DFT results

formula, case, method, remark, result
2D MoS2 (one monolayer thick) after uptake of 8.6 Cl atoms per nm², surface unit cell of 1.40 nm², r2SCAN+rVV10, "a rebuilt layer, which a real surface needn't reach; its electronic state is in doubt", mean Bader charge before the modification (lifted surface Mo bonded to 4 Cl of the added atoms) 1.33 e; mean Bader charge after the modification (lifted surface Mo bonded to 4 Cl of the added atoms) 1.93 e; mean length of the intact back bonds to S before the modification (lifted surface Mo bonded to 4 Cl of the added atoms) 2.403 Å; mean length of the intact back bonds to S after the modification (lifted surface Mo bonded to 4 Cl of the added atoms) 2.374 Å
"hydroxylated monoclinic ZrO2(001), with 7.5 bridging OH per nm², after replacing 5.6 OH per nm² by F", 1.07 nm² cell, r2SCAN+rVV10, -, mean Bader charge before the modification (surface Zr bonded to 1 F of the added atoms) 2.66 e; mean Bader charge after the modification (surface Zr bonded to 1 F of the added atoms) 2.69 e; mean length of the intact back bonds to O before the modification (surface Zr bonded to 1 F of the added atoms) 2.139 Å; mean length of the intact back bonds to O after the modification (surface Zr bonded to 1 F of the added atoms) 2.137 Å
Ru(10-10) + 17.4 Br/nm² (adsorbed on the bare surface), surface unit cell of 0.92 nm², r2SCAN+rVV10, "a lower structure may exist; a rebuilt layer, which a real surface needn't reach; its electronic state is in doubt; r2SCAN+rVV10's magnetism here may be an artefact", mean Bader charge before the modification (lifted surface Ru bonded to 5 Br of the added atoms) -0.04 e; mean Bader charge after the modification (lifted surface Ru bonded to 5 Br of the added atoms) 1.09 e
"bare GaAs(110) following fluorine adsorption, 11.8 × 10¹⁴ cm⁻² F added", surface unit cell of 1.35 nm², r2SCAN+rVV10, "a rebuilt layer, which a real surface needn't reach", mean Bader charge before the modification (lifted surface Ga bonded to 6 F of the added atoms) 0.68 e; mean Bader charge after the modification (lifted surface Ga bonded to 6 F of the added atoms) 2.22 e
"bare AlN(10-10) following chlorine adsorption, 13.0 × 10¹⁴ cm⁻² Cl added", surface unit cell of 0.93 nm², r2SCAN+rVV10, "a rebuilt layer, which a real surface needn't reach", mean Bader charge before the modification (surface Al bonded to 1 Cl of the added atoms) 2.46 e; mean length of the intact back bonds to N before the modification (surface Al bonded to 1 Cl of the added atoms) 1.843 Å; mean length of the intact back bonds to N after the modification (surface Al bonded to 1 Cl of the added atoms) 1.877 Å
"bare TiN(100) following sulfur adsorption, 16.8 × 10¹⁴ cm⁻² S added", surface unit cell of 0.71 nm², r2SCAN+rVV10, "a rebuilt layer, which a real surface needn't reach; the slab may be too thin", mean Bader charge before the modification (lifted surface Ti bonded to 3 S of the added atoms) 1.84 e; mean Bader charge after the modification (lifted surface Ti bonded to 3 S of the added atoms) 1.85 e; mean length of the intact back bonds to N before the modification (lifted surface Ti bonded to 3 S of the added atoms) 2.118 Å; mean length of the intact back bonds to N after the modification (lifted surface Ti bonded to 3 S of the added atoms) 1.976 Å
"Ge(111) bearing one Cl per top Ge atom, following adsorption of 4.8 Cl per nm²", surface unit cell of 1.25 nm², r2SCAN+rVV10, "a rebuilt layer, which a real surface needn't reach", mean Bader charge before the modification (surface Ge bonded to 1 Cl of the added atoms) -0.01 e; mean Bader charge after the modification (surface Ge bonded to 1 Cl of the added atoms) 0.55 e; mean length of the intact back bonds to Ge before the modification (surface Ge bonded to 1 Cl of the added atoms) 2.448 Å; mean length of the intact back bonds to Ge after the modification (surface Ge bonded to 1 Cl of the added atoms) 2.589 Å
"4H-SiC(0001) with a full H monolayer on the surface Si atoms, after 1.0 nm⁻² of the H have been replaced by I", surface unit cell of 0.98 nm², r2SCAN+rVV10, on the hexagonally stacked one of this polytype's two terraces, mean Bader charge before the modification (surface Si bonded to 1 I of the added atoms) 2.87 e; mean Bader charge after the modification (surface Si bonded to 1 I of the added atoms) 2.73 e; mean length of the intact back bonds to C before the modification (surface Si bonded to 1 I of the added atoms) 1.879 Å; mean length of the intact back bonds to C after the modification (surface Si bonded to 1 I of the added atoms) 1.873 Å
"initially bare Cu2O(111), after replacing 2.4 O per nm² by 2 Cl each", 1.24 nm² cell, r2SCAN+rVV10, "a rebuilt layer, which a real surface needn't reach", mean Bader charge before the modification (lifted surface Cu bonded to 3 Cl of the added atoms) 0.65 e; mean Bader charge after the modification (lifted surface Cu bonded to 3 Cl of the added atoms) 0.58 e; mean length of the intact back bonds to Cu before the modification (lifted surface Cu bonded to 3 Cl of the added atoms) 2.379 Å; mean length of the intact back bonds to Cu after the modification (lifted surface Cu bonded to 3 Cl of the added atoms) 2.523 Å
"reconstructed α-cristobalite SiO2(101) with NH2, after adsorbing 4.9 HCl per nm²", surface unit cell of 1.63 nm², r2SCAN+rVV10, "the surface is metastable, as it has a lower form", mean Bader charge before the modification (surface Si bonded to 1 Cl of the added atoms) 3.33 e; mean Bader charge after the modification (surface Si bonded to 1 Cl of the added atoms) 3.30 e; mean length of the intact back bonds to O before the modification (surface Si bonded to 1 Cl of the added atoms) 1.623 Å; mean length of the intact back bonds to O after the modification (surface Si bonded to 1 Cl of the added atoms) 1.610 Å
"initially bare rutile TiO2(110), after replacing 7.8 O per nm² by S", surface unit cell of 1.15 nm², r2SCAN+rVV10, sensitive to the slab's thickness, mean Bader charge before the modification (surface Ti bonded to 2 S of the added atoms) 2.33 e; mean Bader charge after the modification (surface Ti bonded to 2 S of the added atoms) 2.15 e; mean length of the intact back bonds to O before the modification (surface Ti bonded to 2 S of the added atoms) 1.982 Å; mean length of the intact back bonds to O after the modification (surface Ti bonded to 2 S of the added atoms) 1.969 Å
initially clean rutile GeO2(110) with 1.9 O atoms per nm² each replaced by 2 F atoms, surface unit cell of 1.07 nm², r2SCAN+rVV10, sensitive to the slab's thickness, mean Bader charge before the modification (surface Ge bonded to 1 F of the added atoms) 2.54 e; mean Bader charge after the modification (surface Ge bonded to 1 F of the added atoms) 2.61 e; mean length of the intact back bonds to O before the modification (surface Ge bonded to 1 F of the added atoms) 1.907 Å; mean length of the intact back bonds to O after the modification (surface Ge bonded to 1 F of the added atoms) 1.895 Å